Formula  Symmetry  Theory  Theoretical band gap [eV]
lithium dihydrogen arsenate  C2/c, #15  HSE06 hybrid DFT  5.7